Simulation summary

* InGaSe3 [R3c], Ge substituting for Ga, 12.5% Ge: LDA electronic DOS in a window of about ±0.4 eV centered on the Fermi energy 0.111 states/eV per atom